Computed values

RPBE predicts that Fe$_{7}$Mn$_{2}$Si$_{3}$ (11-20) [P-3m1, No. 164] (remark: on (11−20), next to Fe and Mn) has a ΔE‡(N$_{2}$* dissociation, RPBE) of 1.34 eV, an E$_{a}$(N$_{2}$(g) dissociative adsorption, RPBE) of 0.80 eV and a RPBE transition-state energy for N$_{2}$ dissociation of 0.80 eV.

r²SCAN+U gives AsFe$_{3}$O$_{12}$V$_{2}$ (021) [Cmcm, No. 63] (remark: may be polar) an E$_{surf}$ of 0.88 J/m^2.

r²SCAN+rVV10 gives Cd2TeSe [R3m] a net spin moment of 0.00 μ_B/atom.

HSE06+D3 predicts that ThSn2S4 [I4/mmm] has a calculated smallest direct gap of 1.43 eV, a calculated E$_{g}$^SOC of 0.41 eV, a theoretical density of 5.96 g/cc and a decomposition energy (negative if stable) of 124 meV/atom.

r²SCAN gives C$_{27}$CaTa$_{26}$ [Fm-3m, No. 225] a net spin moment of 0.00 μ_B/atom.

r²SCAN+rVV10 gives Se2S6 [Fddd] an average volume per atom of 26.3 A^3/atom.

GGA-PBEsol predicts that Be$_{3}$Fe$_{2}$W [P6/mmm, No. 191] has an average volume per atom of 9.9 A^3/atom.

r²SCANh predicts that InTe$_{2}$Y [R-3m, No. 166] has an average volume per atom of 34.2 A^3/atom.

r²SCAN predicts that Nd$_{8}$O$_{9}$Se$_{3}$ (201) [P2$_{1}$/m, No. 11] has an E$_{surf}$ of 0.75 J/m^2.

r²SCAN gives AlAs$_{2}$Mn [P3m1, No. 156] a theoretical density of 4.61 g/cc, a decomposition energy (negative if stable) of 207 meV/atom, a cohesive energy of the solid of 3.47 eV/atom and a DOS at E$_{F}$ of 0.25 per eV per atom.

HSE predicts that K$_{2}$NiO$_{4}$Zn [P2/c, No. 13] has a calculated smallest direct gap of 2.56 eV.

r²SCAN gives Ca$_{2}$Cu$_{9}$O$_{36}$Ru$_{4}$Ti$_{8}$ [Immm, No. 71] a bulk modulus B of 225 GPa.